Relaxed structures from a DFT study of an O vacancy near the interface of Al2O3 on In0.5Ga0.5As(110)

They can include metastable forms and reference structures, such as a clean host or a free molecule. Learned potentials proposed many of the starting structures, and made any amorphous part.

A periodic cell (Al120As108Ga60H8In48O179), relaxed in HSE06:
523
Lattice="11.849 12.4576 0 -11.849 12.4576 0 0.4713 -0.3127 30.4117" pbc="T T T"
As 1.681 4.128 0.152
As 1.634 8.22 0.206
As -4.474 8.261 0.173
As 7.359 8.302 0.184
As 1.637 16.578 0.152
As 1.624 20.694 0.197
As -10.203 12.442 0.31
As 1.6 12.416 0.35
As -4.036 16.614 0.438
As 7.855 16.656 0.445
Ga 3.113 6.184 0.5
Ga 3.082 18.644 0.488
Ga -2.883 6.482 0.608
Ga 9.123 14.414 0.563
Ga -2.895 10.02 0.716
Ga 8.947 10.081 0.708
Ga -2.783 14.37 0.662
Ga -2.961 18.947 0.667
Ga -9.117 10.302 0.844
As -4.094 12.277 0.835
Ga 2.719 10.286 0.86
As 7.778 12.329 0.85
Ga 2.729 14.533 0.892
Ga -9.074 14.555 0.892
H -3.269 12.285 2.108
H 8.624 12.364 2.105
In 0.245 4.13 2.348
In 0.213 16.584 2.36
In 0.271 20.681 2.441
In -5.774 8.197 2.459
In 0.283 8.209 2.45
In 6.068 8.221 2.475
In 0.158 12.345 2.533
In -11.664 12.368 2.493
In -5.726 16.618 2.508
In 6.12 16.628 2.489
As -1.347 2.038 2.597
As -1.395 6.193 2.551
As 4.458 6.168 2.592
As -7.43 10.241 2.625
As -1.4 10.226 2.648
As 4.414 10.26 2.632
As -1.361 14.483 2.644
As -7.367 14.561 2.641
As 4.463 14.573 2.621
As 4.438 18.621 2.575
As -1.412 18.66 2.557
As -1.39 22.711 2.63
In -5.995 12.379 2.703
In 5.851 12.397 2.693
As 1.699 4.1 4.577
Ga -2.808 6.163 4.618
As -4.222 8.215 4.589
As 1.746 8.203 4.628
As 7.634 8.228 4.593
Ga 9 10.298 4.647
As -10.118 12.38 4.63
As 1.726 12.38 4.648
Ga 9.014 14.457 4.621
As -4.185 16.544 4.626
As 7.664 16.541 4.608
As 1.687 16.557 4.576
Ga -2.815 18.626 4.635
As 1.736 20.66 4.619
Ga 3.133 6.134 4.663
Ga -8.775 10.285 4.708
Ga -2.857 10.284 4.66
Ga 3.075 10.29 4.719
As -4.246 12.375 4.678
As 7.605 12.385 4.664
Ga -8.777 14.491 4.7
Ga -2.848 14.453 4.66
Ga 3.066 14.492 4.692
Ga 3.123 18.591 4.653
As -1.48 1.984 6.705
In 0.113 4.064 6.663
As -1.479 6.139 6.709
As 4.464 6.131 6.735
In -5.799 8.201 6.691
In 0.111 8.213 6.668
In 6.056 8.208 6.695
As -1.48 10.296 6.712
In -11.725 12.374 6.696
In 0.119 12.37 6.713
As -1.482 14.439 6.73
In -5.787 16.52 6.711
In 0.108 16.521 6.669
In 6.064 16.519 6.697
As -1.479 18.6 6.718
As 4.458 18.583 6.724
In 0.109 20.676 6.665
As -1.479 22.761 6.705
As -7.386 10.287 6.751
As 4.468 10.292 6.756
In -5.807 12.377 6.781
In 6.045 12.383 6.772
As -7.403 14.455 6.763
As 4.443 14.457 6.755
As 1.676 4.053 8.777
Ga -2.842 6.125 8.789
Ga 3.057 6.123 8.769
As -4.208 8.202 8.777
As 1.693 8.205 8.755
As 7.645 8.205 8.781
Ga -8.781 10.275 8.799
Ga -2.847 10.284 8.778
Ga 3.069 10.275 8.804
Ga 9.003 10.289 8.773
As -10.153 12.355 8.794
As -4.214 12.362 8.849
As 1.697 12.353 8.803
As 7.635 12.365 8.842
Ga -8.799 14.442 8.819
Ga -2.839 14.429 8.816
Ga 3.049 14.441 8.817
Ga 9.013 14.43 8.795
As -4.206 16.502 8.802
As 1.674 16.509 8.78
As 7.642 16.502 8.79
Ga -2.843 18.583 8.797
Ga 3.055 18.579 8.764
As 1.692 20.662 8.751
As 4.453 6.11 10.805
In 0.105 8.204 10.837
As -1.506 10.277 10.849
As 4.451 18.567 10.8
In 0.104 20.662 10.832
As -1.505 22.737 10.844
As -1.497 1.959 10.891
In 0.105 4.03 10.884
As -1.487 6.113 10.875
In -5.812 8.183 10.851
In 6.039 8.184 10.853
As -7.391 10.267 10.85
As 4.46 10.266 10.854
In 0.114 12.343 10.893
In 11.964 12.345 10.885
In -5.834 12.366 10.914
In 6.014 12.367 10.911
As -7.437 14.424 10.896
As -1.496 14.415 10.909
As 4.411 14.424 10.895
In -5.825 16.479 10.864
In 0.107 16.486 10.89
In 6.023 16.478 10.853
As -1.485 18.57 10.88
As 1.744 4.035 12.941
Ga -2.914 6.075 12.914
Ga 3.1 6.109 12.854
As 1.736 8.189 12.882
Ga -8.703 10.253 12.942
Ga -2.963 10.297 12.856
Ga 3.146 10.252 12.944
Ga 8.884 10.298 12.85
As 1.744 16.49 12.949
Ga -2.912 18.532 12.918
Ga 3.099 18.566 12.851
As 1.738 20.648 12.874
As -4.261 8.163 12.958
As 7.589 8.164 12.96
As -10.105 12.307 12.954
As 1.744 12.304 12.959
As -4.319 12.365 13.04
As 7.527 12.365 13.038
Ga -8.757 14.4 13.007
Ga -2.891 14.396 12.98
Ga 3.091 14.398 13.009
Ga 8.954 14.397 12.958
As -4.283 16.471 12.98
As 7.563 16.471 12.97
In -0.026 8.183 14.807
As -1.589 10.238 14.85
In -0.023 20.639 14.798
As -1.586 22.694 14.842
As -1.384 1.97 14.94
As -1.507 6.048 14.944
In 0.031 12.263 14.93
In 11.875 12.268 14.922
As -1.504 18.507 14.945
In 0.174 4.039 15.023
As 4.357 6.103 14.971
As -7.335 10.269 15.036
As 4.512 10.27 15.038
As -1.381 14.421 14.966
In 0.172 16.493 15.034
As 4.353 18.563 14.969
In -5.839 8.134 15.066
In 6.01 8.136 15.067
As -7.399 14.396 15.137
As 4.443 14.392 15.143
In -5.866 16.491 15.095
In 5.969 16.489 15.078
In -5.656 12.373 15.357
In 6.19 12.372 15.359
Ga 2.561 6.35 16.668
Ga 2.554 18.796 16.665
Ga -9.063 9.936 16.758
Ga 2.784 9.946 16.764
Ga -2.889 10.258 16.944
Ga 8.963 10.255 16.932
As -3.957 16.3 16.947
As 7.866 16.306 16.94
Ga -2.863 6.03 17.01
As -10.153 12.22 16.96
As 1.69 12.222 16.973
Ga -9.018 14.409 17.013
Ga 2.824 14.408 17.023
Ga -2.852 18.488 17.016
As 1.087 8.215 17.078
As 1.084 20.669 17.07
As -4.266 8.077 17.194
As 7.583 8.077 17.195
Ga -2.324 14.265 17.247
Ga 9.498 14.285 17.203
As 1.474 4.156 17.309
As 1.47 16.609 17.324
As -4.027 12.424 17.446
As 7.831 12.422 17.445
H -8.338 9.495 18.211
H 3.524 9.501 18.209
H 7.096 16.345 18.241
H -4.724 16.355 18.247
O 3.575 6.685 18.253
O -1.477 9.999 18.308
O 3.549 19.122 18.262
O -1.475 22.452 18.301
O -1.137 2.793 18.404
O -1.13 15.256 18.448
O -1.906 5.537 18.827
O -1.888 18.011 18.832
O -8.408 13.939 18.897
O 3.409 13.935 18.912
Al -0.568 4.392 18.997
Al -0.563 16.858 19.045
O -1.363 12.921 19.062
O 10.499 12.918 19.056
O -6.812 16.597 19.112
O 4.981 16.573 19.134
Al -0.82 11.345 19.234
Al 11.039 11.344 19.215
Al -9.702 12.606 19.299
Al 2.122 12.615 19.323
Al 3.874 5.398 19.384
Al 3.877 8.029 19.383
Al 3.817 17.834 19.403
Al 3.869 20.464 19.383
Al -4.771 8.487 19.649
Al 7.072 8.499 19.648
O -6.577 9.101 19.609
O 5.273 9.131 19.633
O -3.753 9.908 19.707
O 8.089 9.92 19.702
Al -2.078 21.599 19.748
Al -2.073 9.13 19.752
O 0.834 11.203 19.78
O 0.838 23.657 19.779
Al -0.672 1.825 19.908
O -3.052 7.69 19.873
Al -7.775 15.219 19.945
O -3.053 20.161 19.87
Al -0.697 14.276 19.955
Al 4.008 15.203 19.986
O -5.531 11.611 20.098
O 6.311 11.637 20.117
O 1.138 1.397 20.231
O 2.848 4.174 20.182
Al -2.843 6.054 20.245
O -8.577 11.284 20.221
O 3.262 11.293 20.244
O 2.802 16.618 20.234
Al -2.821 18.529 20.248
O 2.316 8.407 20.322
O 1.108 13.851 20.265
O 2.305 20.855 20.321
O 0.76 5.776 20.414
O 4.596 6.667 20.407
Al -6.917 10.643 20.408
Al 4.923 10.668 20.439
O -5.862 14.821 20.412
Al -5.571 16.544 20.387
Al 6.233 16.534 20.393
O 0.725 18.214 20.44
O 4.564 19.1 20.414
O -4.497 5.426 20.518
O 5.932 14.813 20.457
O -4.468 17.9 20.522
Al 1.94 10.131 20.561
Al 1.948 22.584 20.554
O -0.86 3.619 20.668
O -0.537 8.577 20.692
O -0.908 16.086 20.712
O -0.549 21.028 20.706
O -1.743 10.761 20.793
O 10.105 10.769 20.781
Al -3.71 11.235 20.787
Al 8.123 11.255 20.765
Al -5.491 13.189 20.762
Al 6.334 13.197 20.824
Al 0.827 7.447 20.902
Al 0.821 19.895 20.907
O -3.768 13.025 21.127
O 8.065 13.026 21.177
Al 1.726 4.7 21.434
O -5.094 7.985 21.426
O 6.772 8.005 21.433
Al 1.669 17.128 21.491
Al -5.948 6.41 21.569
Al 5.929 6.418 21.567
O -8.23 14.679 21.633
Al 1.936 1.856 21.723
O -1.158 13.688 21.705
O 10.707 13.689 21.669
O 3.528 14.633 21.663
Al 1.832 14.286 21.799
O -1.986 5.956 21.851
O -6.411 17.068 21.867
O 5.417 17.051 21.892
O -1.99 18.438 21.865
Al -0.637 9.962 22.002
Al -0.633 22.438 21.985
O -6.578 12.909 22.07
O 5.24 12.902 22.119
Al -1.564 4.235 22.178
O 1.226 9.991 22.175
O -6.826 10.218 22.167
O 5.039 10.248 22.2
Al 9.07 13.91 22.244
Al -1.604 16.705 22.226
O 1.227 22.461 22.168
Al -2.812 13.913 22.251
O 1.217 3.269 22.438
O -4.058 10.516 22.419
O 7.777 10.567 22.42
O 1.134 15.711 22.516
O 8.775 15.655 22.501
Al -5.344 9.274 22.596
Al 6.512 9.291 22.595
O -3.07 15.65 22.612
O 2.651 5.495 22.707
O 0.592 7.123 22.72
O 2.613 17.959 22.724
O 0.583 19.61 22.73
Al -0.236 0.443 22.944
O -10.31 12.99 22.863
Al -1.192 7.159 23.026
O 1.42 13 22.972
Al -6.979 14.483 22.972
Al 4.778 14.485 22.985
Al -1.204 19.674 23.002
O 5.192 6.675 23.144
Al -0.379 12.903 23.08
O 5.143 19.135 23.131
O -1.399 8.89 23.214
O -1.415 21.409 23.214
Al 4.346 5.095 23.318
O -0.789 11.259 23.32
O 11.077 11.316 23.286
Al -7.045 11.66 23.263
Al 4.816 11.665 23.335
Al 4.31 17.555 23.331
O -0.654 4.409 23.67
Al 1.98 9.71 23.745
O -2.877 12.928 23.721
O -0.708 16.89 23.722
Al 1.978 22.192 23.745
O 9.001 13.025 23.813
Al 1.972 6.664 23.913
O 2.901 8.229 23.854
Al 8.002 11.496 23.929
O -5.346 14.478 23.863
O 6.41 14.525 23.853
Al 1.962 19.141 23.926
O 2.891 20.709 23.872
Al -3.855 11.42 23.967
Al 7.582 15.842 23.953
O -7.502 15.934 24.02
O 4.229 15.933 24.032
O -8.645 10.995 24.141
Al -4.209 15.818 24.11
O -0.431 1.628 24.243
Al 0.642 3.106 24.205
O -5.665 8.727 24.221
O 6.171 8.782 24.221
O 3.216 10.953 24.168
O -5.549 11.739 24.204
O -7.684 13.249 24.156
O 4.106 13.246 24.189
O 6.335 11.853 24.305
Al 0.453 15.498 24.305
Al 4.535 7.694 24.409
Al -9.433 13.047 24.433
O -0.665 14.054 24.379
Al 4.53 20.16 24.411
Al 2.352 13.061 24.498
O -1.727 6.681 24.636
Al -1.118 10.055 24.622
O 6.878 17.246 24.581
O -1.726 19.216 24.615
Al -1.117 22.589 24.61
O -4.886 17.263 24.659
O 2.161 2.284 24.864
O 3.619 6.062 24.897
O 0.712 9.726 24.937
O 3.595 18.538 24.906
O 0.699 22.229 24.927
O -2.961 10.312 24.976
O 8.877 10.416 24.973
O 2.036 14.737 24.952
Al 9.886 14.026 25.063
O 8.829 15.426 25.129
Al -5.792 13.2 25.247
Al -2.336 13.775 25.242
Al -0.606 5.319 25.267
Al 5.937 13.335 25.29
Al -0.618 17.843 25.263
O 0.907 6.419 25.376
O -3.008 15.419 25.359
O 0.901 18.907 25.401
Al -8.094 15.289 25.548
Al 3.618 15.348 25.576
O 0.323 3.856 25.789
Al -5.275 8.455 25.942
Al 6.547 8.537 25.94
O 0.226 16.346 25.865
Al -8.536 11.114 26.007
Al 3.287 11.059 26.01
O -9.81 12.34 25.998
O 2.037 12.307 26.049
O -4.098 12.979 25.956
O -4.316 6.941 26.116
O -7.024 8.191 26.138
O 4.814 8.21 26.13
O -4.326 19.504 26.097
Al -2.578 19.535 26.146
Al -2.56 6.955 26.197
Al 6.803 17.707 26.244
O -6.91 11.474 26.303
O 7.446 13.433 26.3
O -6.788 14.3 26.326
Al -4.991 17.797 26.297
O -1.075 10.29 26.401
O 4.886 11.469 26.366
O 4.859 14.333 26.376
O -1.079 22.836 26.389
Al 3.781 5.632 26.628
Al 3.758 18.14 26.643
O 3.019 3.999 26.713
O 2.936 16.534 26.74
O -1.629 5.57 26.784
Al 0.647 9.94 26.8
Al -2.856 10.076 26.799
Al 8.98 10.159 26.784
O 10.055 14.112 26.796
Al 8.389 14.994 26.826
O -1.666 18.151 26.753
O 2.519 22.234 26.828
Al 0.653 22.467 26.785
O 2.506 9.732 26.855
O -4.698 9.792 26.933
O 7.127 9.868 26.942
O -1.761 13.906 26.891
O 5.372 5.469 27.063
Al 1.166 6.813 27.132
O 5.349 17.934 27.05
Al 1.339 3.694 27.238
Al -2.869 15.534 27.164
Al 1.162 19.331 27.152
O -2.396 8.331 27.282
Al 1.28 16.185 27.282
O 7.537 16.47 27.334
O -2.405 20.886 27.258
O 2.888 6.973 27.415
O 2.879 19.486 27.434
Al 3.714 8.564 27.519
O -4.132 16.777 27.493
Al 3.732 21.079 27.509
O 0.305 8.272 27.595
O 0.293 20.797 27.586
Al -6.076 10.738 27.672
Al 5.694 10.706 27.729
Al -3.917 12.816 27.721
O 0.889 2.027 27.767
Al 1.711 12.813 27.812
Al -10.136 12.872 27.771
O 0.919 14.475 27.824
O 0.771 5.275 27.924
O 9.044 11.557 27.936
O 0.5 23.983 27.94
O -2.777 11.472 27.969
O 0.483 11.478 27.963
Al 7.765 12.765 27.965
O 0.714 17.79 27.963
Al -6.894 13.672 28.061
Al 4.877 13.667 28.11
O -8.484 13.047 28.184
Al -0.862 2.196 28.255
O -5.558 12.345 28.276
O 3.323 13.012 28.308
Al -0.783 14.346 28.264
O -3.799 14.462 28.281
O -1.452 16.007 28.316
Al -1.022 17.721 28.348
Al -0.974 5.004 28.39
O 6.157 12.273 28.444
O 4.725 9.525 28.517
O -7.102 9.607 28.48
O 8.139 14.37 28.528
Al -1.184 8.2 28.621
Al -1.201 20.784 28.609
Al 10.719 11.604 28.733
Al -1.137 11.479 28.787
Al 6.981 15.722 28.939
Al -4.904 15.776 28.861
O -6.419 15.018 29.021
O 5.46 14.968 29.062
O -1.322 6.528 29.323
O -1.362 19.129 29.333
O 10.677 13.31 29.41
O -1.298 22.37 29.44
O -1.276 9.79 29.468
O -1.165 13.175 29.503
H 4.62 18.332 29.741
H 4.665 5.902 29.767
